First-principles data

| compound | case | functional | Wiberg bond index of the Si–B bond to the leaving group | IAO-derived charge of the silicon center [e] | leaving B atom charge (IAO) [e] |
|---|---|---|---|---|---|
| second intermediate in the aqueous oxidation of the Si-B bond of SiH2(OH)-BH3⁻ (a cluster model of boron-doped silicon) by H2SO5 | 3 further explicit waters, etchant at 1 mol/L, its parts already together, multistep oxidation; at this point: adduct | ωB97M-V/SMD//B3LYP-D4 | 0.33 | 1.25 | -0.39 |